DFT results

Within r2SCAN+U, the (02-21) surface of MgNi4O8 [R-3m] is found to have an E_surf of 1.44 J/m2.
Within r2SCAN, the (010) surface plane of CdAlSbS [Pna2_1, no. 33] is found to have an E_surf of 0.42 J/m2.
Within r2SCAN, the (101) surface plane of beta-K2SO4-type thallium selenate is found to have an E_surf of 0.11 J/m2.
Within r2SCAN, the (110) surface plane of double perovskite Ba2ZnMoO6 is found to have an E_surf of 0.90 J/m2.